Computed values

SevenNet-l3i5 (machine-learned potential) run on Ba2Sn3O8 (C2/m), (001)-plane biaxial strain: -0.75% finished: V/N = 16.8 Å3/atom